Calculated properties

formula	system	theory	remark	result
(001)-(2×1) surface of Si, clean away from the reaction site	reaction SiH2* → SiH* + H* (decomposition of an adsorbed fragment; the group's H moves to a surface Si atom that is two bonds from its site) bridging the two atoms of one dimer (Ge and Ge), A = 2.36 nm² per surface cell	RPBE//r2SCAN+rVV10	not checked against measurements; the path was followed in a higher electronic state	ΔE<sub>rxn</sub> 0.08 eV
*HCO → *CO + *H over Ru(10-15)	-	r2SCAN+rVV10//rev-vdW-DF2	not checked against measurements	energy change of the surface reaction, each species adsorbed on its own -0.74 eV
reaction TiHI3* + H* → TiI3* + H2* on Al-terminated γ-TiAl(110)	-	RPBE//rev-vdW-DF2	this method puts whole depositions too far uphill	energy change of the surface reaction, each species adsorbed on its own 0.77 eV
reaction of adsorbed HF with adsorbed O to give adsorbed OH and adsorbed F on Mo(110) pre-covered with 6.2 O atoms per nm²	in-plane cell area 1.12 nm²	RPBE//rev-vdW-DF2	not checked against measurements	energy change of the surface reaction, each species adsorbed on its own -0.55 eV
*CH<sub>2</sub>CO → *CHCO + *H over W(110)	-	optB88-vdW//rev-vdW-DF2	not checked against measurements	energy change of the surface reaction, each species adsorbed on its own -0.59 eV
reaction Rh(Me-amd)(CO)2* → Rh(CO)2* + Me-amd* on Rh(111)	Me-amd: N,N'-dimethylacetamidinate	rev-vdW-DF2	this method puts whole depositions too far uphill	energy change of the surface reaction, each species adsorbed on its own -0.10 eV
the reaction TiCl* + H* → Ti* + HCl* on Si-terminated TiSi(210) (axes b < c < a)	-	RPBE//rev-vdW-DF2	this method puts whole depositions too far uphill	energy change of the surface reaction, each species adsorbed on its own 2.18 eV
C5H7O2* (acac) → CH<sub>3</sub>C(O)CHC(CH<sub>2</sub>)O* + H* on mixed Al/Ir-terminated IrAl(110)	acac: acetylacetonate	rev-vdW-DF2	not checked against measurements	energy change of the surface reaction, each species adsorbed on its own -0.39 eV